At the DFT-r2SCAN level, ScPbNaF₆ (space group No. 163) shows a formation energy of -3.4 eV per atom. At the DFT-r2SCAN level, Ti3IrO (space group Cmcm) shows a formation energy of -1.6 eV per atom. According to DFT-r2SCAN, Al₅Pt₁₁ (space group No. 10) has a formation energy of -0.9 eV per atom. At the r²SCAN+U level, Ru₃FeO₆ (space group No. 65) shows a formation energy of -1.1 eV per atom. According to DFT-r2SCAN, Sc₆C₂PSe₃ (space group No. 12) has a formation energy of -1.5 eV per atom. According to DFT-r2SCAN, Ti2MoGe (space group P4/mmm) has a formation energy of -0.5 eV per atom. According to DFT-r2SCAN, Ru₃NbTa₆ (space group No. 11) has a formation energy of -0.3 eV per atom. At the DFT-r2SCAN level, CuSrBaO₄ (space group No. 107) shows a formation energy of -2.0 eV per atom. At the DFT-r2SCAN level, La8InAl2 (space group Immm) shows a formation energy of -0.3 eV per atom. According to DFT-r2SCAN, ordered ZrVGe₀.₅Si₀.₅ (space group No. 99) has a formation energy of -0.8 eV per atom. At the DFT-r2SCAN level, MoSi2-type PdZr₂ shows a formation energy of -0.5 eV per atom. At the DFT-r2SCAN level, Ca₃Si₅ (space group No. 189) shows a formation energy of -0.4 eV per atom. According to r²SCAN+rVV10, Cr₂TlSe₄ (space group No. 10) has a formation energy of -0.7 eV per atom. At the DFT-r2SCAN level, Sc2Ru3Zn (space group R-3m) shows a formation energy of -0.4 eV per atom. At the r²SCAN+U level, TaCrInO₆ (space group No. 102) shows a formation energy of -2.4 eV per atom. According to DFT-r2SCAN, Gd2RhGa4Ge2 (space group I4/mmm) has a formation energy of -0.7 eV per atom. At the DFT-r2SCAN level, Pd₂BaAsP (space group No. 139) shows a formation energy of -0.9 eV per atom. At the DFT-r2SCAN level, Pt₉RuFe₂ (space group No. 123) shows a formation energy of -0.2 eV per atom. According to r²SCAN+rVV10, MgDyCsTe₃ (space group No. 63) has a formation energy of -1.5 eV per atom. According to r²SCAN+U, Pu₂InNaCl₈ (space group No. 10) has a formation energy of -2.1 eV per atom. At the DFT-r2SCAN level, NaBiWO₈Se (space group No. 82) shows a formation energy of -1.6 eV per atom. According to DFT-r2SCAN, AlPt₅Sc₆ (space group No. 10) has a formation energy of -1.2 eV per atom. According to DFT-r2SCAN, GaIn₂Ag₉ (space group No. 123) has a formation energy of 0.0 eV per atom. According to r²SCAN+rVV10, Rh₂PdCs₂S₄ (space group No. 69) has a formation energy of -0.8 eV per atom. According to r²SCAN+rVV10, ordered Cs₂KSb₀.₅As₀.₅ (space group No. 187) has a formation energy of -0.5 eV per atom. According to DFT-r2SCAN, Pd₃Se₈ (space group No. 148) has a formation energy of -0.2 eV per atom. According to DFT-r2SCAN, Sr2Au4GaAl3 (space group P-4m2) has a formation energy of -0.7 eV per atom. According to DFT-r2SCAN, SrPd2SbAs (space group I4/mmm) has a formation energy of -0.8 eV per atom. At the r²SCAN+U level, CrZnAsO₆ (space group No. 102) shows a formation energy of -1.5 eV per atom. According to DFT-r2SCAN, In₉Zn₄La₁₁ (space group No. 65) has a formation energy of -0.6 eV per atom. At the r²SCAN+U+rVV10 level, NiAgRbCl₆ (space group No. 149) shows a formation energy of -1.0 eV per atom. At the DFT-r2SCAN level, PuCeSrN₃ (space group No. 11) shows a formation energy of -1.4 eV per atom.